Calculated properties

[HSE03] Sr2SeBr2, S substituting for Br in a sheet, 1 in 14 (remark: doubtful: the step to a band edge, which was taken from another method's bands, may not hold here): calculated max. energy gap near EF = 2.697 eV
[revM11] GeSi11Sn2 (space group Cm), Pb dopant on a Sn site (site 1 of 2), 1 in 6 (remark: doubtful: the k-points may have missed a band edge, or a crossing of bands): calculated max. energy gap near EF = 4.666 eV, calculated HOMO-LUMO energy gap ΔEHL = 4.666 eV
[HSE06] As7B2GaIn4 (space group Imm2): calculated max. energy gap near EF = 0.438 eV, calculated HOMO-LUMO energy gap ΔEHL = 0.438 eV
[GW (G0W0 from r2SCAN)] Bi4GeSe7 (space group P-3m1): calculated max. energy gap near EF = 0.753 eV, calculated HOMO-LUMO energy gap ΔEHL = 0.753 eV
[r2SCAN] Rb2AsOF5 (space group I4mm), neutral Rb vacancy, 36-atom cell: calculated max. energy gap near EF = 4.247 eV, calculated HOMO-LUMO energy gap ΔEHL = 0.000 eV
[PBEsol] ordered ZnSe0.5Te0.5 (space group Pmm2), As dopant on a Te site (site 2 of 2), 16.7% As: calculated max. energy gap near EF = 0.495 eV, calculated HOMO-LUMO energy gap ΔEHL = 0.000 eV; vs measured: undoped ZnSe0.5Te0.5 (alloy, F-43m): band gap 2.12 eV
[HSE06] Cs2F6FeRb (space group Fm-3m): calculated max. energy gap near EF = 5.261 eV, calculated HOMO-LUMO energy gap ΔEHL = 5.261 eV, maximum local spin moment = 4.268 μB
[r2SCAN+D3(BJ)-ATM] O4SbV (space group I41md): calculated max. energy gap near EF = 0.897 eV, calculated HOMO-LUMO energy gap ΔEHL = 0.141 eV
[HSE06+D3(BJ)] Al2Se5 (space group C2/m): calculated max. energy gap near EF = 2.052 eV, calculated HOMO-LUMO energy gap ΔEHL = 2.052 eV
[HSE06] MgPb2SnSe4 (space group P-1), neutral Se vacancy (next to 2 Mg, 3 Pb and 1 Sn), 32-atom cell: calculated max. energy gap near EF = 0.794 eV, calculated HOMO-LUMO energy gap ΔEHL = 0.794 eV
[HSE06] Mg3S5SeZn3 (space group Cm), neutral S-site vacancy (site 2 of 3), 36-atom cell: calculated max. energy gap near EF = 2.961 eV, calculated HOMO-LUMO energy gap ΔEHL = 2.961 eV
[vdW-DF-cx] AlGaInP3 (space group Pm), Ge dopant on a Ga site (site 1 of 2), 1 in 4 (remark: doubtful): calculated max. energy gap near EF = 0.478 eV
[HSE06] MgGa2Te4 (space group I-4), Bi substituting for Mg, 1 in 5 (remark: doubtful: a missing or small moment may come from starting with too little spin, or none): calculated max. energy gap near EF = 1.583 eV, calculated HOMO-LUMO energy gap ΔEHL = 0.000 eV
[PBEsol] Cd7HgSe7Te (space group Cm), neutral Se vacancy (site 5 of 7), 32-atom cell: calculated max. energy gap near EF = 0.550 eV, calculated HOMO-LUMO energy gap ΔEHL = 0.550 eV
[HSE06] cubic O3Sc2 (space group Ia-3), Ca dopant on a Sc site (site 1 of 2), 1 in 16 (remark: doubtful: the k-mesh, or the interpolation on it, may be too coarse): calculated max. energy gap near EF = 5.571 eV; vs measured: undoped O3Sc2 (Ia-3): band gap 6.0 eV (approximate)
[PBEsol] Al4AsPSb2 (space group I-4): calculated max. energy gap near EF = 1.077 eV, calculated HOMO-LUMO energy gap ΔEHL = 1.077 eV
[HSE06] B2PbSe4 (space group I422), Sb dopant on a Se site, 1 in 16: calculated max. energy gap near EF = 1.755 eV, calculated HOMO-LUMO energy gap ΔEHL = 0.000 eV
[HSEsol] Ga7P2As4Sb (space group Cm), neutral As-on-Ga antisite (site 2 of 7), 42-atom cell: calculated max. energy gap near EF = 0.377 eV, calculated HOMO-LUMO energy gap ΔEHL = 0.377 eV
[HSEsol] C2O6SrZn (space group R-3), S dopant on an O site, 16.7% S: calculated max. energy gap near EF = 4.432 eV, calculated HOMO-LUMO energy gap ΔEHL = 4.432 eV
[r2SCAN] BrPoRh, neutral Rh-site vacancy in a sheet, 36-atom cell: calculated max. energy gap near EF = 0.671 eV, calculated HOMO-LUMO energy gap ΔEHL = 0.671 eV
[HSE06] CsHgFCl2 (space group P21/m), S substituting for F, 1 in 6: calculated max. energy gap near EF = 2.305 eV, calculated HOMO-LUMO energy gap ΔEHL = 2.305 eV, net μ_spin per cell = 1 μB, maximum local spin moment = 0.543 μB
[PBEsol] Ga6InP7 (space group P1): calculated max. energy gap near EF = 1.528 eV, calculated HOMO-LUMO energy gap ΔEHL = 1.528 eV
[HSE06] TeZn, Mo dopant on a Zn site, 1 in 16: calculated max. energy gap near EF = 1.494 eV, calculated HOMO-LUMO energy gap ΔEHL = 1.494 eV; vs measured: undoped TeZn (zincblende, F-43m): band gap 2.3 eV
[HISS] BaF4Mn (space group Cmc21), Cr dopant on a Mn site, 1 in 4 (remark: not the ground state): calculated max. energy gap near EF = 4.673 eV, calculated HOMO-LUMO energy gap ΔEHL = 4.673 eV, net μ_spin per cell = 19 μB, maximum local spin moment = 4.448 μB